[r2SCAN+D4] triclinic ICl3 (space group P-1): formation energy = -0.33 eV/atom [measured: formation enthalpy -88.5 kJ/mol (298 K)]